Calculated properties

crystal  symmetry  system  expt.  method  remark  result
intermetallic CoNi3Cu2  P3m1  uniaxial [11-20] strain of +1.2%  -  EAM (force field)  -  volume 11 A^3/atom
strontium copper manganese germanide SrCuMnGe2  C2  -  -  LDA  not the ground state  magnetic moment per atom 0.4 μB per atom
yttrium iron nitride YFe2N6  P6/mmm  -  -  WC  doubtful: it includes the strain energy of another functional's geometry  formation energy per atom -0.2 eV atom⁻¹
Fe4CuAl5  P4/mmm  -  -  MACE-MPA-0 (machine-learned potential)  -  volume 12 A^3/atom
aluminum niobium boride Al2NbB4  Immm  -  -  PBEsol+DMFT  -  largest paramagnetic-state d-shell local moment at long times 0.114 μB; largest instantaneous d-shell magnetic moment 1.673 μB; effective mass enhancement 1.060
intermetallic HfAuCuIn  F-43m  -  -  r²SCAN  -  bulk modulus B0 142 GPa
SO2  Aea2  -  -  DD-r²SCANH  -  calculated band gap 7.3 eV
calcium cadmium oxide Ca2CdO3  P-3m1  -  -  r²SCAN  -  hole conductivity effective mass (directional harmonic mean) 0.846 mₑ; Hill shear modulus 66.36 GPa; Young's modulus (Voigt–Reuss–Hill average) 169.4 GPa; second-order elastic constant C11 222.8 GPa; second-order elastic constant C12 82.24 GPa
intermetallic ScPd2Ga4  R-3m  -  -  MACE-MPA-0 (machine-learned potential)  -  frequency of the lowest Γ-point optical mode (negative values denote imaginary frequencies) 68.15 cm-1
Pt2Al3  P63/mmc  at 3 GPa  -  LAK  -  calculated band gap 0.0 eV
C28H14O6  P2_1/c  -  -  r²SCAN  -  calculated Eg^dir 0.622 eV
chromium vanadium hafnium nitride CrVHfN3  P3m1  -  -  PBEsol+DMFT  -  largest paramagnetic-state d-shell local moment at long times 2.416 μB; largest instantaneous d-shell magnetic moment 2.751 μB
iron palladium sulfide FePdS2  P-6m2  at a pressure of 4 GPa  -  r²SCAN  -  DOS within ~0.2 eV of EF 0.530 states/eV per atom; mean carrier speed at the Fermi energy 3.963 10⁵ m/s; spin polarisation near the Fermi level 31.52 %; largest on-site spin moment 2.478 μB
RbTlZn2Sb2  P-3m1  -  -  PET-OMat-S (machine-learned potential)  without LO-TO splitting  ω_max(Γ) 186 cm-1
scandium chromium gold carbide Sc2CrAuC  Cmmm  parallel spin alignment  -  PBEsol  -  lattice constant a 6.347 angstrom; cell length b 6.348 angstrom; cell length c 3.809 angstrom; density 7.593 g cm⁻³; ⟨dNN⟩ 2.248 angstrom
cadmium oxide CdO  P6_3mc  -  CdO (rock-salt, Fm-3m): density 8.15 g/cm³  PBEsol  -  lattice constant a 3.606 angstrom; cell length c 11.59 angstrom; density 6.533 g cm⁻³; ⟨dNN⟩ 2.195 angstrom; minimum first-shell coordination distance d_min of Cd 2.194 angstrom; maximum distance from Cd to its first-shell neighbors 2.208 angstrom